rev-vdW-DF2 gives the reaction cyclo[C(CH3)(O)CHCHCHCHCH]* → CH3C(O)CHCHCHCHCH* on Mo(110) (remark: not checked against measurements) a reaction energy (each species adsorbed separately) of -0.46 eV. r2SCAN+rVV10 predicts that the reaction O-H* + HfI4 → O-HfI3* + HI at a full inhibitor layer of (dimethylamino)trimethylsilane (bound by SiMe3(NMe2) + H* → SiC3H9* + C2H7N; 2.8 per nm²) on amorphous SiO2 surface with an OH density of 4.1 nm⁻² (1.45 nm² surface unit cell) (remark: not checked against measurements; one patch of a glass that a learned potential made; the slab has a lower form) has a reaction energy (from the separated reactants to the adsorbed products) of 1.23 eV and a reaction energy (from the separated reactants to the separated products) of 1.13 eV. RPBE//rev-vdW-DF2 gives (CH3)3CNH2(ads) → CH3C(CH2)(CH3)NH2(ads) + H(ads) on the Ru(0001) surface (remark: not checked against measurements) a reaction energy (each species adsorbed separately) of 0.06 eV. rev-vdW-DF2 predicts that the reaction Si3H8* + Cl* → SiH3SiH2SiH2* + HCl* on Si-terminated C54-TiSi2(111) precovered with 10.3 Cl per nm² (1.36 nm² surface supercell) (remark: not checked against measurements; the surface itself rearranges; the layer rearranges into a lower form than its reference; an adsorbed state may be short-lived; it may split as it lands; the layer has a lower arrangement that the search missed; may include a further rebuilding of the surface) has a reaction energy (each species adsorbed separately) of 0.89 eV.